Li-P co-doped wurtzite AlN with 16.7% Li and 16.7% P on the cation sites, stress-free, one quasi-random Al32Li8P8N48 cell, single domain by DFT-LDA (remark: not checked against measurements; the gap is narrow, which makes responses unsure) => elastic stiffness constant C11 296 GPa, elastic stiffness constant C12 105 GPa, elastic stiffness constant C13 96 GPa, elastic stiffness constant C33 234 GPa, elastic stiffness constant C44 90 GPa